First-principles data

Compound	Case	Method	Remark	Result
amorphous MgAl2O4	reaction Mg-O + H2O → Mg-OH + H-O of one molecule with one Mg-O bond, at one 2.14 Å bond picked for a low product, with the attacked Mg bonded to 5 O, and the leaving O to 2 Al and 2 Mg at angles of 106°, 116° and 130° to the bond	PBE0-D3(BJ) on r²SCAN+rVV10 geometries	a learned potential made the glass	theoretical zone-centre energy gap of the cell prior to the molecule's arrival 6.06 eV; theoretical Γ–Γ gap of the periodic cell at the reactant-complex geometry 6.17 eV; theoretical Γ-point band gap of the cell at the transition state 6.14 eV; theoretical zone-centre energy gap of the cell at the product geometry 6.08 eV
SiBCN (amorphous, 8 at% H, model formula Si28B24N54C8H10)	reaction Si-N + H2 → Si-H + H-N of one molecule with one Si-N bond, at one representative 1.77 Å Si–N bond, attacked Si coordinated by 4 N, leaving N by 1 B and 2 Si at 110° and 130° to that bond	PBE0-D3(BJ) on r²SCAN+rVV10 geometries	the glass is a bond-switching model; this glass's gap and easiest reactions may be those of defects; the highest of 2 saddles; the attacked bond doesn't fully break	theoretical Γ-point band gap of the cell at the transition state 3.89 eV
amorphous hydrogenated silicon carbide (a-SiC:H) containing 42 at.% hydrogen (Si40C44H60 model)	reaction Si-C + HF → Si-F + H-C of one molecule with one Si-C bond, one representative site: d(Si–C) = 1.95 Å, attacked Si neighbors 1 H + 3 C, leaving C neighbors 4 Si, ∠Si–C–Si = 108°, 109°, 110° from this bond	PBE0-D3(BJ) on r²SCAN+rVV10 geometries	the glass is a bond-switching model	theoretical zone-centre energy gap of the cell prior to the molecule's arrival 4.47 eV; theoretical Γ–Γ gap of the periodic cell at the reactant-complex geometry 4.46 eV; theoretical zone-centre energy gap of the cell at the product geometry 4.46 eV
amorphous Zn2SiO4	reaction Si-O + H2O → Si-OH + H-O of one molecule with one Si-O bond, at one 1.65 Å bond picked as typical, with the attacked Si bonded to 4 O, and the leaving O to 1 Si and 2 Zn at angles of 117° and 134° to the bond	PBE0-D3(BJ) on r²SCAN+rVV10 geometries	a learned potential made the glass; the highest of 2 saddles	theoretical Γ-point band gap of the cell at the transition state 4.67 eV
Al2SiO5 with an amorphous structure	reaction Si-O + HF → Si-F + H-O of one molecule with one Si-O bond, at one 1.72 Å bond chosen for a low-energy saddle point, where the Si under attack has 5 O neighbours and the leaving O has 1 Si and 2 Al, its other bonds lying at 98° and 132° to this one	PBE0-D3(BJ) on r²SCAN+rVV10 geometries	a learned potential made the glass	theoretical zone-centre energy gap of the cell prior to the molecule's arrival 6.47 eV
SiOₓ (amorphous, x = 1.75, cell formula Si40O70)	reaction Si-O + HF → Si-F + H-O of one molecule with one Si-O bond, one representative site, d(Si–O) = 1.62 Å, ∠Si–O–Si = 135°, attacked Si bound to 4 O, leaving O to 2 Si	r²SCAN+rVV10	the glass is a bond-switching model	theoretical zone-centre energy gap of the cell prior to the molecule's arrival 5.02 eV; theoretical Γ–Γ gap of the periodic cell at the reactant-complex geometry 5.02 eV
hydrogenated amorphous silicon carbonitride (SiCN:H) with 39% H (modelled as Si36N22C28H54)	reaction Si-CH3 + HCl → Si-Cl + CH4 of one molecule with one Si-CH3 bond, at one 1.87 Å bond picked for a low transition state and for a low product, with the attacked Si bonded to 2 N and 2 C, and the leaving C to 3 H and 1 Si at angles of 110°, 111° and 113° to the bond	PBE0-D3(BJ) on r²SCAN+rVV10 geometries	the glass is a bond-switching model; the highest of 2 saddles	theoretical Γ-point band gap of the cell at the transition state 5.66 eV
Hf2Si2O5N2 with an amorphous structure	reaction Hf-O + HF → Hf-F + H-O of one molecule with one Hf-O bond, one site picked for a low-lying product, d(Hf–O) = 1.96 Å, ∠Hf–O–Hf = 147°, attacked Hf bound to 6 O, leaving O to 2 Hf	r²SCAN+rVV10	a learned potential made the glass	theoretical zone-centre energy gap of the cell prior to the molecule's arrival 3.14 eV
amorphous ZrO2	reaction Zr-O + HCl → Zr-Cl + H-O of one molecule with one Zr-O bond, at one 2 Å bond picked for a low transition state, with the attacked Zr bonded to 6 O, and the leaving O to 2 Zr at an angle of 146° to the bond	PBE0-D3(BJ) on r²SCAN+rVV10 geometries	a learned potential made the glass; the molecule falls apart with next to no barrier; the attacked bond doesn't fully break	theoretical zone-centre energy gap of the cell at the product geometry 5.84 eV
7 at.% F-doped silica glass (SiOF) modeled as Si36F8O68	reaction Si-F + HCl → Si-Cl + HF of one molecule with one Si-F bond, at one typical bond of length 1.58 Å, where the Si under attack is bound to F at 1.58 Å and three O at 1.60, 1.60 and 1.62 Å, and the departing F to 1 Si	PBE0-D3(BJ) on r²SCAN+rVV10 geometries	the glass is a bond-switching model	theoretical zone-centre energy gap of the cell prior to the molecule's arrival 8.46 eV; theoretical Γ–Γ gap of the periodic cell at the reactant-complex geometry 7.87 eV; theoretical Γ-point band gap of the cell at the transition state 8.17 eV; theoretical zone-centre energy gap of the cell at the product geometry 8.27 eV
La2O3 with an amorphous structure	reaction La-O + HF → La-F + H-O of one molecule with one La-O bond, at one representative 2.48 Å La–O bond, attacked La coordinated by 7 O, leaving O by 4 La at 93°, 98° and 103° to that bond	PBE0-D3(BJ) on r²SCAN+rVV10 geometries	a learned potential made the glass; the molecule falls apart with no barrier; the attacked bond doesn't fully break	theoretical zone-centre energy gap of the cell at the product geometry 5.72 eV
Na2Si2O5 with an amorphous structure	reaction Na-O + H2O → Na-OH + H-O of one molecule with one Na-O bond, at one 2.2 Å bond picked for a low transition state and for a low product, with the attacked Na bonded to 3 O, and the leaving O to 1 Si and 2 Na at angles of 87° and 145° to the bond	PBE0-D3(BJ) on r²SCAN+rVV10 geometries	a learned potential made the glass	theoretical zone-centre energy gap of the cell prior to the molecule's arrival 5.85 eV; theoretical Γ–Γ gap of the periodic cell at the reactant-complex geometry 5.97 eV
organosilicate glass (SiCOH) with CH2 as a quarter of its bridges (modelled as Si32C16O48H32)	reaction Si-C + H2 → Si-H + H-C of one molecule with one Si-C bond, at one 1.88 Å bond picked as typical, with the attacked Si bonded to 2 O and 2 C, and the leaving C to 2 H and 2 Si at angles of 107°, 108° and 118° to the bond	r²SCAN+rVV10	the glass is a bond-switching model	theoretical zone-centre energy gap of the cell prior to the molecule's arrival 5.43 eV; theoretical Γ–Γ gap of the periodic cell at the reactant-complex geometry 5.47 eV; theoretical Γ-point band gap of the cell at the transition state 4.52 eV; theoretical zone-centre energy gap of the cell at the product geometry 5.45 eV
amorphous Si3N4	reaction Si-N + H2S → Si-SH + H-N of one molecule with one Si-N bond, at one 1.82 Å bond picked for a low transition state, with the attacked Si bonded to 4 N, and the leaving N to 3 Si at angles of 90° and 134° to the bond	PBE0-D3(BJ) on r²SCAN+rVV10 geometries	a learned potential made the glass; the molecule is no longer intact at the start	theoretical Γ–Γ gap of the periodic cell at the reactant-complex geometry 5.05 eV
amorphous Zr2Al2O7	reaction Al-O + HF → Al-F + H-O of one molecule with one Al-O bond, at one 1.84 Å bond picked for a low transition state, with the attacked Al bonded to 5 O, and the leaving O to 2 Al and 1 Zr at angles of 99° and 106° to the bond	PBE0-D3(BJ) on r²SCAN+rVV10 geometries	a learned potential made the glass	theoretical zone-centre energy gap of the cell prior to the molecule's arrival 6.20 eV
amorphous SiN:H containing 20 at.% hydrogen (modeled as Si44N62H26)	reaction Si-H + H2 → Si-H + H2 of one molecule with one Si-H bond, attack at Si bearing 1 H and 3 N, leaving H attached to 1 Si, at one 1.48 Å bond selected for a low-energy TS	PBE0-D3(BJ) on r²SCAN+rVV10 geometries	the glass is a bond-switching model	theoretical zone-centre energy gap of the cell prior to the molecule's arrival 5.73 eV; theoretical Γ–Γ gap of the periodic cell at the reactant-complex geometry 5.85 eV; theoretical Γ-point band gap of the cell at the transition state 5.95 eV; theoretical zone-centre energy gap of the cell at the product geometry 5.73 eV
organosilicate glass (SiCOH) with one methyl group to each Si (modelled as Si22C22O33H66)	reaction Si-CH3 + HF → Si-F + CH4 of one molecule with one Si-CH3 bond, at one 1.85 Å bond picked for a low product, with the attacked Si bonded to 3 O and 1 C, and the leaving C to 3 H and 1 Si at angles of 110°, 110° and 113° to the bond	PBE0-D3(BJ) on r²SCAN+rVV10 geometries	the glass is a bond-switching model	theoretical zone-centre energy gap of the cell prior to the molecule's arrival 7.65 eV; theoretical Γ–Γ gap of the periodic cell at the reactant-complex geometry 7.67 eV; theoretical Γ-point band gap of the cell at the transition state 7.65 eV; theoretical zone-centre energy gap of the cell at the product geometry 7.61 eV
Si2N2O with an amorphous structure	reaction Si-O + HBr → Si-Br + H-O of one molecule with one Si-O bond, one bond selected for low ETS, r = 1.62 Å, θ(Si–O–Si) = 120°, nearest neighbors of attacked Si: 2 O and 2 N, of leaving O: 2 Si	PBE0-D3(BJ) on r²SCAN+rVV10 geometries	a learned potential made the glass; the attacked bond doesn't fully break; a higher saddle may lie on the way	theoretical Γ-point band gap of the cell at the transition state 4.95 eV
SrTiO3 with an amorphous structure	reaction Ti-O + H2O → Ti-OH + H-O of one molecule with one Ti-O bond, at a representative 1.87 Å Ti–O bond, attacked Ti coordinated by 4 O, leaving O by 2 Ti and 2 Sr at 89°, 91° and 136° to the bond	r²SCAN+rVV10	a learned potential made the glass; leaves out any barrier to the bond's final parting; a higher saddle may lie on the way	theoretical Γ-point band gap of the cell at the transition state 3.28 eV
Al2O3 with an amorphous structure	reaction Al-O + NH3 → Al-NH2 + H-O of one molecule with one Al-O bond, representative scissile bond of 1.77 Å, attacked Al center 4-fold coordinated by O, departing O 3-fold by Al, angled 115° and 118° from that bond	PBE0-D3(BJ) on r²SCAN+rVV10 geometries	a learned potential made the glass; the attacked bond doesn't fully break	theoretical zone-centre energy gap of the cell at the product geometry 5.98 eV
hydrogenated amorphous silicon carbonitride (SiCN:H) with 21% H (modelled as Si46N32C26H28)	reaction Si-H + H2O → Si-OH + H2 of one molecule with one Si-H bond, at one 1.49 Å bond picked as typical, with the attacked Si bonded to 1 H, 1 N and 2 C, and the leaving H to 1 Si	r²SCAN+rVV10	the glass is a bond-switching model; this glass's gap and easiest reactions may be those of defects	theoretical zone-centre energy gap of the cell prior to the molecule's arrival 3.15 eV; theoretical Γ–Γ gap of the periodic cell at the reactant-complex geometry 3.23 eV; theoretical Γ-point band gap of the cell at the transition state 3.05 eV; theoretical zone-centre energy gap of the cell at the product geometry 3.37 eV
low-k organosilicate glass (SiCOH) with a 1:3 CH3:Si ratio (Si30C10O55H30 supercell)	reaction Si-O + H2 → Si-H + H-O of one molecule with one Si-O bond, one representative site, d(Si–O) = 1.61 Å, ∠Si–O–Si = 142°, attacked Si bound to 4 O, leaving O to 2 Si	PBE0-D3(BJ) on r²SCAN+rVV10 geometries	the glass is a bond-switching model	theoretical zone-centre energy gap of the cell prior to the molecule's arrival 8.08 eV; theoretical Γ–Γ gap of the periodic cell at the reactant-complex geometry 8.13 eV; theoretical Γ-point band gap of the cell at the transition state 7.12 eV; theoretical zone-centre energy gap of the cell at the product geometry 7.86 eV
organosilicate glass (SiCOH) with two methyl groups to three Si (modelled as Si27C18O45H54)	reaction Si-O + NH3 → Si-NH2 + H-O of one molecule with one Si-O bond, at one 1.63 Å bond picked as typical, with the attacked Si bonded to 3 O and 1 C, and the leaving O to 2 Si at an angle of 148° to the bond	PBE0-D3(BJ) on r²SCAN+rVV10 geometries	the glass is a bond-switching model	theoretical zone-centre energy gap of the cell prior to the molecule's arrival 7.88 eV; theoretical Γ–Γ gap of the periodic cell at the reactant-complex geometry 6.98 eV; theoretical Γ-point band gap of the cell at the transition state 7.00 eV; theoretical zone-centre energy gap of the cell at the product geometry 6.71 eV
silicon-rich a-SiN:H ([H] = 13 at.%, cell composition Si52N56H16)	reaction Si-N + HF → Si-F + H-N of one molecule with one Si-N bond, representative scissile bond of 1.75 Å, attacked Si center 4-fold coordinated by N, departing N 3-fold by Si, angled 118° and 127° from that bond	PBE0-D3(BJ) on r²SCAN+rVV10 geometries	the glass is a bond-switching model	theoretical zone-centre energy gap of the cell prior to the molecule's arrival 4.08 eV; theoretical Γ–Γ gap of the periodic cell at the reactant-complex geometry 4.05 eV
SiO2 with an amorphous structure	reaction Si-O + H2 → Si-H + H-O of one molecule with one Si-O bond, one representative site, d(Si–O) = 1.63 Å, ∠Si–O–Si = 142°, attacked Si bound to 4 O, leaving O to 2 Si	r²SCAN+rVV10	a learned potential made the glass	theoretical zone-centre energy gap of the cell prior to the molecule's arrival 6.27 eV; theoretical Γ–Γ gap of the periodic cell at the reactant-complex geometry 6.32 eV; theoretical Γ-point band gap of the cell at the transition state 5.24 eV; theoretical zone-centre energy gap of the cell at the product geometry 6.06 eV
amorphous SiO2 with one OH group to six Si (modelled as Si36O75H6)	reaction Si-OH + NH3 → Si-NH2 + H2O of one molecule with one Si-OH bond, at one 1.62 Å bond picked for a low product, with the attacked Si bonded to 4 O, and the leaving O to 1 H and 1 Si at an angle of 114° to the bond	PBE0-D3(BJ) on r²SCAN+rVV10 geometries	the glass is a bond-switching model; the highest of 2 saddles	theoretical Γ-point band gap of the cell at the transition state 6.47 eV
Y2Si2O7 with an amorphous structure	reaction Y-O + HF → Y-F + H-O of one molecule with one Y-O bond, single 2.41 Å bond chosen for low ETS, 8 O around the attacked Y, 1 Si and 3 Y around the leaving O, whose other bonds make 96°, 101° and 151° with this one	PBE0-D3(BJ) on r²SCAN+rVV10 geometries	a learned potential made the glass	theoretical zone-centre energy gap of the cell prior to the molecule's arrival 6.71 eV
ZrSiO4 with an amorphous structure	reaction Zr-O + H2O → Zr-OH + H-O of one molecule with one Zr-O bond, at one typical 1.99 Å bond of the attacked ZrO8 unit, leaving O attached to 1 Si and 1 Zr, its other bond at 160° to this one	r²SCAN+rVV10	a learned potential made the glass; the attacked bond doesn't fully break; a higher saddle may lie on the way	theoretical Γ-point band gap of the cell at the transition state 3.75 eV
amorphous GeSe2	reaction Se-Se + HF → Se-F + H-Se of one molecule with one Se-Se bond, at one 2.31 Å bond picked as typical, with the attacked Se bonded to 1 Se and 1 Ge, and the leaving Se to 1 Se and 1 Ge at an angle of 100° to the bond	PBE0-D3(BJ) on r²SCAN+rVV10 geometries	a learned potential made the glass; the attacked bond doesn't fully break	theoretical Γ-point band gap of the cell at the transition state 2.23 eV; theoretical zone-centre energy gap of the cell at the product geometry 2.20 eV
amorphous AlN	reaction Al-N + HBr → Al-Br + H-N of one molecule with one Al-N bond, at one 1.84 Å bond picked for a low transition state and for a low product, with the attacked Al bonded to 4 N, and the leaving N to 3 Al at angles of 104° and 120° to the bond	PBE0-D3(BJ) on r²SCAN+rVV10 geometries	a learned potential made the glass; the molecule falls apart with no barrier; the attacked bond doesn't fully break	theoretical zone-centre energy gap of the cell at the product geometry 4.34 eV
As2Se3 with an amorphous structure	reaction As-Se + H2O → As-OH + H-Se of one molecule with one As-Se bond, local geometry of one site picked for low-energy transition and final states: 2.4 Å bond from the attacked As (3 Se ligands) to the leaving Se (bound to 2 As, 86° apart)	r²SCAN+rVV10	a learned potential made the glass; the molecule falls apart with next to no barrier	theoretical zone-centre energy gap of the cell at the product geometry 1.32 eV
InGaZnO4 with an amorphous structure	reaction Ga-O + H2 → Ga-H + H-O of one molecule with one Ga-O bond, at one 2.13 Å bond picked for a low transition state, with the attacked Ga bonded to 5 O, and the leaving O to 2 Zn, 1 In and 1 Ga at angles of 93°, 121° and 129° to the bond	PBE0-D3(BJ) on r²SCAN+rVV10 geometries	a learned potential made the glass	theoretical zone-centre energy gap of the cell prior to the molecule's arrival 3.42 eV; theoretical Γ–Γ gap of the periodic cell at the reactant-complex geometry 3.53 eV